1. Cu1 Li3 S8 (Pc, #7): r2SCAN volume per atom 18 Å³/atom
2. Ge1 La1 O6 Sb1 (P312, #149): HSE06 volume per atom 13 Å³/atom
3. As4 Cd1 Zn1 (Cc, #9): r2SCAN volume per atom 25 Å³/atom
4. Co1 F3 Sn3 (R3m, #160): r²SCAN+rVV10 volume per atom 17 Å³/atom